Ga2Se3 (R-3m) by HSE06+D3 -> computed energy band gap 0.0 eV [measured: Ga2Se3 (β, Cc): band gap 1.98 eV (300 K, indirect, optical absorption)]
BeSiP2 (I-42d) by r2SCAN -> computed energy band gap 1.5 eV